Task: estimate the r2SCAN-D4//ωB97X-D3(BJ) result for the gas-phase silylation Ti(N(CH3)2)3Cp + SiH4 → Ti(N(CH3)2)2(SiH3)Cp + HN(CH3)2 (remark: not checked against measurements).
Answer: 298 K activation enthalpy for the singlet channel measured from the separated-reactant asymptote 114.9 kJ/mol

Task: estimate the r2SCAN+rVV10//rev-vdW-DF2 result for the reaction RhO(chd)* → Rh(chd)* + O* on Rh(111) (chd: 1,3-cyclohexadiene) (remark: this method puts whole depositions too far uphill; the slab's lower magnetic state isn't used).
Answer: Δ_rE for separately adsorbed species -0.11 eV

Q: What does r2SCAN give for a Sb_Si center in β-trisilicon tetranitride [#176] (net spin 0 μB at charge +1 and 1 μB at charge 0) (remark: one charge is never the lowest (negative U))?
A: The ΔQ in the one-dimensional configuration coordinate diagram (+1/0) is 2.41 amu^½ Å and the maximum atomic displacement between charge states +1 and 0 is 0.23 Å.

Q: What does LAK on r2SCAN geometries give for ZnO (P63mc) with I on 2.78% of the O sites (1.2×10²¹ cm⁻³) (periodic array of neutral dopants, at the undoped r2SCAN lattice, no spin-orbit coupling) (remark: not checked against measurements)?
A: The electron–dopant scattering potential (rms matrix element × cell volume) for states 0.60 Å⁻¹ apart and 1.05 eV from the band edge is 81 eV Å³.